Calculated properties

[SevenNet-l3i5 (machine-learned potential)] AuCd4 [I4/m], on the lattice of AuAg4: bulk modulus K = 137 GPa
[PET-MAD-S 1.6 (machine-learned potential)] CdPbAs₂ (cadmium lead arsenide) [I4̄2d, no. 122]: bulk modulus K = 50 GPa
[PET-OMat-S (machine-learned potential)] TaCoNi₂Si₅ (tantalum cobalt nickel silicide) [Imm2, no. 44]: bulk modulus K = 158 GPa
[PET-MAD-S 1.6 (machine-learned potential)] KAg2AsCl6 [R-3]: bulk modulus K = 17 GPa
[DFT-PBEsol] BaSrSc4O8 [P-31m]: bulk modulus K = 86 GPa
[PET-MAD-S 1.6 (machine-learned potential)] SrH₂F₄ [Fddd, no. 70]: bulk modulus K = 50 GPa
[MACE-MPA-0 (machine-learned potential)] intermetallic MnZn [P4/mmm, no. 123]: bulk modulus K = 104 GPa
[PET-OMAD-S (machine-learned potential)] intermetallic ZrIr₂Au [P4/mmm, no. 123]: bulk modulus K = 240 GPa
[MACE-MPA-0 (machine-learned potential)] InSc2Ni [P4/mmm]: bulk modulus K = 80 GPa
[PET-OMat-S (machine-learned potential)] Ge₆SSe₄Te [P3m1, no. 156]: bulk modulus K = 34 GPa
[PET-MAD-S 1.6+D3(BJ) (machine-learned potential)] HfTiS4 [I-4]: bulk modulus K = 16 GPa
[DFT-r2SCAN] intermetallic Ca₅Mg [C2/m, no. 12]: bulk modulus K = 19 GPa
[GFN1-xTB (tight binding)] TiS₂ (titanium sulfide) [Pa3̄, no. 205]: bulk modulus K = 96 GPa; vs measured: TiS2 (P-3m1): bulk modulus = 45.9 GPa
[MACE-MPA-0 (machine-learned potential)] intermetallic RuCo₅ [Cmmm, no. 65]: bulk modulus K = 201 GPa
[MACE-MPA-0 (machine-learned potential)] intermetallic Cu₂Ni [Cmcm, no. 63]: bulk modulus K = 150 GPa
[rVV10] C16H11IO [P1]: bulk modulus K = 13 GPa
[DFT-PBEsol] RuFe₂ZnC (ruthenium iron zinc carbide) [P4/mmm, no. 123]: bulk modulus K = 232 GPa
[DFT-r2SCAN] ScY₂Ga₂N₅ (scandium yttrium gallium nitride) [Imm2, no. 44]: bulk modulus K = 142 GPa
[MACE-MPA-0 (machine-learned potential)] RbInHf₂O₆ (rubidium indium hafnium oxide) [P4/mmm, no. 123]: bulk modulus K = 126 GPa
[DFT-r2SCAN] ordered Ga₀.₅Al₀.₅P₀.₅Sb₀.₅ [Pmc2₁, no. 26]: bulk modulus K = 68 GPa
[rVV10] WSSe [R3m, no. 160]: bulk modulus K = 55 GPa
[DFT-PBEsol] Heusler FeCo2In [Fm-3m]: bulk modulus K = 186 GPa
[DFT-PBEsol] Hf₄C₃Se [Cmmm, no. 65]: bulk modulus K = 213 GPa
[PET-OMAD-S (machine-learned potential)] CsKNa2Mg4As4 [I4mm]: bulk modulus K = 22 GPa
[MACE-MPA-0 (machine-learned potential)] Z phase (CrNbN): bulk modulus K = 269 GPa
[PET-OMat-S (machine-learned potential)] Ni5Si [P-62m]: bulk modulus K = 210 GPa
[DFT-HSE06] CdMnSi [P4/nmm] (remark: not the ground state): bulk modulus K = 64 GPa
[DFT-HSE06] ordered AuAl₀.₅Ga₀.₅O₂ [R3̄m, no. 166], on the lattice of Ag2AlGaO4: bulk modulus K = 186 GPa
[BEEF-vdW] FrCs₂Ag₃Sb₂ (francium cesium silver antimonide) [R3̄m, no. 166]: bulk modulus K = 13 GPa
[GFN1-xTB (tight binding)] ZrSi₅N₈ [F4̄3m, no. 216]: bulk modulus K = 215 GPa
[Stillinger-Weber (force field)] ordered Hg₀.₆Zn₀.₄Se₀.₂Te₀.₁S₀.₇ [Pm, no. 6]: bulk modulus K = 72 GPa
[DFT-r2SCAN] CsLuTe₂ (cesium lutetium telluride) [P6₃/mmc, no. 194]: bulk modulus K = 30 GPa